Simulation summary

According to HSE06, Sn3Al3Sr2BaH3 [R3] has a calculated smallest direct gap of 1.641 eV. At the LDA level, InCd2AgS4 [I-42m] (-3% (001) biaxial strain) shows a calculated smallest direct gap of 0.465 eV. At the HSE06 level, K4FrBr5 [Immm] (ε_[010] = +3.6%, uniaxial) shows a calculated smallest direct gap of 5.240 eV. According to HISS, TcRb2CsO4 [I-4] has a calculated smallest direct gap of 3.262 eV, a shear modulus (Hill average) of 9.14 GPa, a Young's modulus (Hill average) of 24.71 GPa, an elastic constant C11 of 61.28 GPa, an elastic constant C12 of 20.23 GPa and an elastic constant C13 of 24.08 GPa.